DFT results

Compound; Symmetry; Case; Theory; Remark; Result; observed
Sc5YN6; #12; -; PBE; -; mean atomic volume 12.1 A^3/atom; -
CdSe; #186; -; PBEsol; -; "calculated density 5.614 g/cc; nearest-neighbor distance averaged over all atoms 2.639 Å; length of lattice vector a 4.311 Å; c lattice constant 28.15 Å; mean bond length between the Se site and its 4 nearest neighbours 2.639 Å"; CdSe (cadmoselite, wurtzite type, P63mc): density 5.66 g/cm³ (X-ray density)
CaMnAsBi; #139; -; PBE; -; mean atomic volume 24.5 A^3/atom; -
InGaSSe; #160; +1.5% uniaxial strain along [11-20]; PBE+D3(BJ); doubtful; static dielectric constant 10.4; -
In2GaAlO6; #8; -1% biaxial strain in the (001) plane; LDA; -; electron effective mass m* 0.22 m₀; -
MnCoPdNi; #47; -3% biaxial strain in the (100) plane; r2SCAN; -; "mean density of states in a window of roughly ±0.2 eV centred on EF 0.506 states/eV per atom; average vF 4.831 10⁵ m/s; spin polarization near the Fermi level -45.32 %; maximum local spin moment 3.729 μ_B"; -
Ga2AlAs3; #119; -; LDA; -; "Hill-averaged shear modulus GH 43.24 GPa; isotropic Young's modulus in the Voigt–Reuss–Hill (VRH) scheme 108.4 GPa; elastic stiffness coefficient c11 139.1 GPa; elastic stiffness coefficient c12 27.32 GPa; elastic stiffness coefficient c13 53.18 GPa"; -
ZrNbN2; #74; -0.5% uniaxial strain along [100]; PBE; -; mean density of states in a window of roughly ±0.4 eV centred on EF 0.389 states/eV per atom; -
Fe3Co7; #38; +2% biaxial strain in the (001) plane, other dimensions held; SevenNet-0 (machine-learned potential); -; "strain energy Es 7.577 meV/atom; mean in-plane normal stress in the tension-positive convention 5.497 GPa"; -
SiSn2GeO8; #35; -; PBE; -; formation energy from the elements -1.82 eV/atom; -
Pb4SnSeTe4; #44; -1.2% uniaxial strain along [001]; PBE; -; "distance from Sn to its farthest first-shell neighbor 3.241 Å; mean lateral strain ε_lat 0.292 %"; -
YReIr2Si2; #65; -; PBE; -; formation energy from the elements -0.66 eV/atom; -
HfTiGeSi3; C2; -; PET-OMat-S (machine-learned potential); -; mean atomic volume 15.7 A^3/atom; -
ScGa3N4; #187; at 4.5 GPa; PBE; -; volume change -2.652 %; -
WMoO6; #11; +3% biaxial strain in the (001) plane; rev-vdW-DF2; -; electron effective mass m* 0.82 m₀; -
CaCNAs; #160; -; PBEsol; -; hole effective mass (harmonic mean over directions) 0.361 m₀; -